AM05 run on TiO (P-62m), +0.75% biaxial strain in the (0001) plane finished: calculated band gap = 0.00 eV